First-principles data

A Re-on-In substitution (Re_In) in indium disilicate (In2Si2O7) [Fd-3m, #227] (1/8 substitution) was studied in r2SCAN meta-GGA, where its lattice constant a equals 9.406 Å, its ⟨d⟩ from the doped site to its 2 NNs equals 2.053 Å and its ΔV_atom/V_atom equals -0.815 %.

scandium copper silicide (Sc3Cu4Si4) [C2/m, #12] was studied in r2SCAN meta-GGA, where its lattice constant a equals 7.507 Å, its unit-cell parameter b equals 13.02 Å and its lattice parameter c equals 3.941 Å.

A P-on-C substitution (P_C) (site 2 of 2) in C4 N1 Ti5 [R-3m, #166] (1/16 substitution) was studied in r2SCAN meta-GGA, where its lattice constant a equals 3.071 Å, its lattice parameter c equals 37.65 Å, its ⟨d⟩ from the doped site to its 6 NNs equals 2.298 Å and its ΔV_atom/V_atom equals 2.453 %.

A Ta-on-Ti substitution (Ta_Ti) (next to 6 Ga, 2 Ti and 4 Zn) in Ti5Zn2Ga5 intermetallic [C2/m, #12] (20% Ta doping) was studied in r2SCAN meta-GGA, where its lattice constant a equals 13.66 Å, its unit-cell parameter b equals 4.078 Å, its lattice parameter c equals 8.501 Å, its ⟨d⟩ from the doped site to its 12 NNs equals 2.814 Å and its ΔV_atom/V_atom equals 0.353 %.

C substituting for S in Pd2InS3 [P-3m1] (1 in 18) was studied in r2SCAN meta-GGA, where its lattice constant a equals 7.143 Å, its lattice parameter c equals 5.097 Å, its ⟨d⟩ from the doped site to its 4 NNs equals 2.131 Å and its ΔV_atom/V_atom equals -1.713 %.

Within r2SCAN meta-GGA, C1 N2 Ti3 [P21/m, #11] is found to have a lattice constant a of 4.256 Å, a unit-cell parameter b of 4.256 Å and a lattice parameter c of 6.757 Å.

Within HSE06 hybrid DFT, La2NSeF [C2/m] is found to have a lattice constant a of 13.65 Å, a unit-cell parameter b of 4.069 Å, a lattice parameter c of 9.902 Å, a ρ_calc of 5.845 g/cm³, an average nearest-neighbor distance of 2.534 Å and a conventional unit cell angle β of 126.3 degrees.

As1 C2 Hf4 Te1 [P-6m2, #187] was studied in r2SCAN meta-GGA, where its lattice constant a equals 3.472 Å and its lattice parameter c equals 12.76 Å.

Within DFT (PBEsol), CoPd2 intermetallic [Immm, #71] is found to have a lattice constant a of 2.683 Å, a unit-cell parameter b of 3.697 Å, a lattice parameter c of 8.085 Å, a ρ_calc of 11.26 g/cm³, an average nearest-neighbor distance of 2.620 Å and a min. internuclear distance of 2.614 Å.

Within DFT (PBEsol), PtPd6Ag intermetallic [P4/mmm, #123] is found to have a lattice constant a of 3.898 Å and a lattice parameter c of 7.804 Å.

Within r2SCAN meta-GGA, a Li-on-Ag substitution (Li_Ag) in LaAu10Ag2 intermetallic [P-1, #2] (1/4 substitution) is found to have a lattice constant a of 5.518 Å, a unit-cell parameter b of 7.278 Å, a lattice parameter c of 7.182 Å, a ⟨d⟩ from the doped site to its 10 NNs of 2.725 Å and a ΔV_atom/V_atom of -1.256 %.

cadmium mercury zinc sulfide (CdHg6ZnS8) [P-42m, #111] was studied in r2SCAN meta-GGA, where its lattice constant a equals 5.847 Å and its lattice parameter c equals 11.71 Å.